Simulation summary

gas-phase ion-pair formation e⁻ + GaBr3(thf) → GaBr2(thf)⁺ + Br⁻ + e⁻, thf: tetrahydrofuran / B2GP-PLYP-D3(BJ)//ωB97X-D3(BJ) (remark: not checked against measurements) / thermochemical reaction threshold ΔE(0 K) 6.77 eV
Hf(NEt2)4 adsorbed on bare Ru(0001), coverage 0.63 per nm², intact / rev-vdW-DF2 (remark: the same calculation in r2SCAN+rVV10 missed its lab check) / adsorbate binding energy Eb (more negative = stronger binding) -2.58 eV
vacant N site near the interface of SiO2 on both polar faces of GaN, 3.9 Å into the GaN from interface 1, the Ga face, (0001), of GaN against SiO2, at a site bonded to 4 Ga / HSE06 (remark: one site in one model; not converged with the cell's size; this method missed its lab check) / ε(+3/+1) − E_VBM, GaN 0.52 eV / Ec − E(+3/+1), GaN 2.69 eV / (+3/+1) charge transition level above the VBM of amorphous SiO2 1.54 eV / EC − Et (+3/+1, a-SiO2) 5.93 eV
self-adatom on bcc W(110), ideal cut / RPBE + transition-state theory with r2SCAN vibrations (remark: the same calculation in r2SCAN missed its lab check) / base-10 logarithm of the defect diffusion coefficient (cm²/s) parallel to [001] at 300 °C -11.0 / base-10 logarithm of the surface mass-transport coefficient δD in cm³ s⁻¹ in the [001] direction at 100 °C -37.9 / base-10 logarithm of the surface mass-transport coefficient δD in cm³ s⁻¹ in the [001] direction at 300 °C -28.3 / base-10 logarithm of the surface mass-transport coefficient δD in cm³ s⁻¹ in the [001] direction at 400 °C -25.6
O-vacancy defect with 2 added H near the interface of amorphous SiO2 on amorphous InGaZnO4, model 2, 0.5 Å into the amorphous InGaZnO4 from interface 1 / HSE06 (remark: one site in one model; includes a wider rearrangement of the stack; a lower structure may be missing; the passivant doesn't stay bonded at the defect; a nearby site is lower; a lower state of another sort isn't counted; an unsure charge correction; not checked against measurements) / binding energy relative to 2 separated H interstitials 5.0 Å deep in amorphous SiO2 (positive for binding), with the Fermi level at the a-InGaZnO4 VBM 1.16 eV
second transition state in the aqueous cleavage of the Si-N bond of Si(NH2)2(OH)-NHSiH3 (a cluster model of silicon nitride) by water, 3 further explicit waters, in pure water, associative path; at this point: 2 H transfers / ωB97M-V/SMD//B3LYP-D4 / Si-N Wiberg bond order (bond to the leaving group) 0.72 / IAO charge on the central Si atom 1.74 e / leaving N atom charge (IAO) -1.19 e
an isolated pair of neutral Na and Cl atoms, lowest electronic state found, head-on collision, by centre-of-mass energy / scalar-relativistic LDA (remark: not checked against measurements) / closest-approach distance at 1000 eV 0.3817 Å / closest-approach distance at 3000 eV 0.2333 Å
B-doped wurtzite Al0.67Sc0.33N with B on 16.7% of cation sites, (0001) film at 0% biaxial strain, one quasi-random Al24Sc16B8N48 cell / r2SCAN+rVV10 / mean Z*⊥(N), perpendicular to c -2.79 e / average Born effective charge of N, ∥ c -2.90 e